Simulation summary

1. Ba2CdO6Te (R-3, no. 148), neutral Cd_Ba, pure-element reservoirs, 30-atom supercell: r2SCAN defect formation enthalpy ΔHf 5.2 eV
2. Co4Mn2PbSn (P4/mmm, no. 123): PET-OMat-S (machine-learned potential) average volume per atom 14 Å3/atom